Calculated properties

Compound	Space group	Case	Functional	Remark	Result
EtOH adsorbed on bare Mo(110)	-	coverage 0.89 per nm², intact	rev-vdW-DF2	-	shortest O-Mo bond length between adsorbate and surface 2.36 angstrom
hexagonal Ti5Si3	P63/mcm	Ta_i	r2SCAN	not checked against measurements; it pushes an atom of Ti off its site	E_sol(Ta) vs. bulk Ta 3.05 eV